PET-OMat-S+D3(BJ) (machine-learned potential) run on Be13AsTe12 (P1), distant pair finished: interaction energy of the pair (negative for attraction) = 0.322 eV
rMGGAC run on CoPtAl6 (Cm) finished: density of states within about 0.4 eV of the Fermi level = 0.420 states/eV per atom, spin polarisation near the Fermi level = -16.66 %, largest spin moment on one atom = 1.675 μB